Calculated properties

Formula & Case & Functional & Remark & Result \\
\hline
regular Si-Si bond with added F near the interface of SiO2 on Si(001) & a-SiO₂ side of interface 2, d = 0.2 Å & HISS & one site in one model; not checked against measurements & binding energy relative to an isolated F atom with the Fermi level at the Si valence band maximum (positive = bound) 4.38 eV; binding energy referenced to a single F atom in vacuum (Fermi level midway between the Si VBM and CBM, positive for exothermic binding) 3.67 eV \\
F-decorated O vacancy near the interface of amorphous Al₂O₃ on amorphous InGaZnO₄ & a-InGaZnO₄ side of interface 2, d = 1.6 Å & r2SCAN meta-GGA & one site in one model; includes a wider rearrangement of the stack; not checked against measurements & energy required to remove the F atom to a free neutral atom at fixed defect charge +1 5.79 eV \\
C dangling bond with three Si neighbors and an added F atom near the polar 4H-SiC/SiO₂ interface in model 3 & depth 0.9 Å in the 4H-SiC, SiO₂ on C-face (000-1), interface 2 & r2SCAN meta-GGA & one site in one model; the site was built around H, so may be tight; a lower structure may be missing; a nearby site is lower; a lower state of another sort isn't counted; includes a wider rearrangement of the stack; not checked against measurements & energy cost of removing the bound F as a free atom with E_F at the conduction band edge of 4H-SiC 2.93 eV \\
an O vacancy with added F near the interface of amorphous HfO2 on amorphous InGa3Zn2O8 & 1.4 Å into the amorphous InGa3Zn2O8 from interface 1 & r2SCAN meta-GGA & one site in one model; includes a wider rearrangement of the stack; not checked against measurements & energy required to remove the F atom to a free neutral atom at fixed defect charge +1 5.51 eV \\